First-principles data

crystal & symmetry & system & method & remark & result \\
\hline
orthorhombic W$_{2}$C & - & Cr$_{\mathrm{W}}$, 1 in 16 & DFT-PBEsol & - & density of states within about 0.4 eV of the Fermi level 0.516 states/eV per atom \\
Ca$_{2}$MgRuO$_{6}$ & C2/m & - & DFT-HSE06 & - & density of states within about 0.4 eV of the Fermi level 0.040 states/eV per atom; spin polarisation near the Fermi level 94.64 %; largest spin moment on one atom 1.228 μB \\
Cd$_{3}$Sn$_{4}$HgTe$_{8}$ & C2/m & Pb$_{\mathrm{Sn}}$ (site 1 of 2), 1 in 8 & DFT (LDA) & - & density of states within about 0.4 eV of the Fermi level 0.318 states/eV per atom \\
WRh$_{5}$ & Amm2 & neutral v$_{\mathrm{Rh}}$ (site 2 of 5), 36-atom cell & DFT-PBEsol & - & density of states within about 0.4 eV of the Fermi level 1.034 states/eV per atom \\
Sc$_{4}$Rh$_{3}$Cu & P4/mmm & neutral N$_{\mathrm{i}}$, 32-atom cell & BEEF-vdW & - & density of states within about 0.4 eV of the Fermi level 0.489 states/eV per atom \\
Ta$_{2}$W$_{2}$S$_{7}$Te & P3m1 & vanadium-on-W substitution (next to 3 S and 3 Te), 1 in 8 & r²SCAN+D3(BJ) & doubtful: the cells may differ in a second way, such as a distortion that only some of them made, so their differences needn't come from the stated change & density of states within about 0.4 eV of the Fermi level 0.426 states/eV per atom \\
Sc3HfAl8 & P3m1 & neutral Sc vacancy (next to 12 Al, 1 Hf and 3 Sc), 36-atom cell & DFT-PBEsol & - & density of states within about 0.4 eV of the Fermi level 0.547 states/eV per atom \\
La2GaAl4Si & Amm2 & - & DFT-r2SCAN & doubtful & density of states within about 0.4 eV of the Fermi level 0.303 states/eV per atom; energy of mixing from La2GaAl5 and La2GaSi5 in the Amm2 structure -25.02 meV/atom \\
TiTa$_{2}$Nb$_{5}$ & I4/mmm & Zr$_{\mathrm{Ti}}$, 1 in 4 & OFR2 & - & density of states within about 0.4 eV of the Fermi level 1.522 states/eV per atom \\
IrCo$_{2}$Ni & I$\bar{4}$m2 & - & r²SCAN+rVV10 & - & density of states within about 0.4 eV of the Fermi level 0.782 states/eV per atom; spin polarisation near the Fermi level -43.13 %; largest spin moment on one atom 2.067 μB \\
FeMn$_{2}$Pd$_{2}$Ni$_{3}$ & P2/m & - & DFT-PBEsol & not the ground state & density of states within about 0.4 eV of the Fermi level 0.953 states/eV per atom; spin polarisation near the Fermi level -33.11 %; shear modulus (Hill average) 78.83 GPa; Young's modulus (Hill average) 206.4 GPa; highest zone-centre vibration of the computed cell 297.6 cm⁻¹; largest spin moment on one atom 3.475 μB \\
LaYGe$_{3}$ & C2/c & Lu$_{\mathrm{Y}}$, 1 in 6 & DFT-HSE06 & - & density of states within about 0.4 eV of the Fermi level 0.421 states/eV per atom \\
V$_{2}$Nb$_{2}$C$_{3}$Si & P3m1 & Ta$_{\mathrm{V}}$ (site 3 of 4), 8.33% Ta & DFT-r2SCAN & - & density of states within about 0.4 eV of the Fermi level 0.518 states/eV per atom \\
YMnCrSi2 & I-4m2 & - & DFT-HSE06 & - & density of states within about 0.4 eV of the Fermi level 0.264 states/eV per atom; spin polarisation near the Fermi level 24.56 %; largest spin moment on one atom 4.026 μB \\
Ag$_{2}$CuAl & P4mm & - & DFT-HSE06 & - & density of states within about 0.4 eV of the Fermi level 0.216 states/eV per atom \\
Nb$_{10}$LiGa$_{7}$ & Cm & far pair & SOGGA & - & density of states within about 0.4 eV of the Fermi level 0.549 states/eV per atom \\